HSE06 on r2SCAN geometries gives S-substituted GaSb (F-43m, Sb-site dopant fraction 6.25%, dopant concentration 1.1×10²¹ cm⁻³) (periodic dopant array, charge state q = 0, cell fixed to the undoped r2SCAN+rVV10 lattice, no SOC) (remark: this method missed its lab check) a calculated bandgap shift upon doping, measured between the host-like band edges of -0.372 eV.